DFT results

compound & space group & system & theory & remark & result \\
\hline
ordered InGaS0.5Te2.5 & Cm & - & LC-ωPBE & doubtful & calculated widest band gap in the vicinity of the Fermi level 5.323 eV; calculated E_gap (HOMO-LUMO) 5.323 eV \\
Mg2SiO4 (magnesium orthosilicate) & Fd-3m & substitutional Sb on the Mg site (SbMg), 1 in 16 & r²SCAN+rVV10 & - & ΔE_sub 8.4 eV \\
Ti2CrIr & P4/mmm & Pt substituting for Ir, 1 in 8 & r²SCAN & doubtful: the cells may be in different spin or electronic states, so their differences needn't come from the stated change & ΔE_sub -1.0 eV \\
Mo3Zn2N & P4132 & - & GGA-PBEsol & - & formation energy -0.2 eV/atom \\